Simulation summary

HSE12s+SOC run on VCo4Si5 (P3m1) finished: density of states within about 0.2 eV of the Fermi level = 0.337 states/eV per atom
r²SCAN run on tetragonal Zr5W4 (I4/mmm), at the lattice parameters of Nb5W4 finished: density of states within about 0.2 eV of the Fermi level = 1.148 states/eV per atom
PBEsol run on orthorhombic Mg3Pt3Cu2 (Immm) finished: density of states within about 0.2 eV of the Fermi level = 0.399 states/eV per atom
HSE12s run on Ir3Si2 (P-3m1), +1% biaxial strain in the (0001) plane finished: density of states within about 0.2 eV of the Fermi level = 0.172 states/eV per atom
HSE06 run on TaRuCoGa (F-43m) finished: density of states within about 0.2 eV of the Fermi level = 0.241 states/eV per atom, spin polarisation near the Fermi level = 99.90 %, largest spin moment on one atom = 1.487 μB
HSE06 run on trigonal Hf2CoCu3Al2 (P3m1), under uniaxial strain of +1.6% in the [11-20] direction finished: density of states within about 0.2 eV of the Fermi level = 0.406 states/eV per atom, energy relative to the unstrained cell = 2.202 meV/atom, uniaxial stress, positive in tension = 3.014 GPa
vdW-DF2 run on MnFe5Ni2 (Pmmm) finished: density of states within about 0.2 eV of the Fermi level = 1.075 states/eV per atom, spin polarisation near the Fermi level = -40.95 %, largest spin moment on one atom = 3.087 μB
r²SCAN run on CaScAl6 (P4/mmm), +3% biaxial strain in the (001) plane finished: density of states within about 0.2 eV of the Fermi level = 0.340 states/eV per atom, energy relative to the unstrained cell = 17.48 meV/atom, mean in-plane stress, positive in tension = 4.799 GPa